Simulation summary

Crystal	System	Functional	Shortest As-Cl distance (center to ligand) [Å]	Longest As-Cl distance (center to ligand) [Å]	As-N distance [Å]	Cl-As-Cl angle [degrees]	Smallest Cl-As-N angle [degrees]	Largest Cl-As-N angle [degrees]
gaseous AsCl2(NHtBu)	name: (tert-butylamino)dichloroarsine	ωB97X-D3(BJ)	2.170	2.218	1.796	97	94	103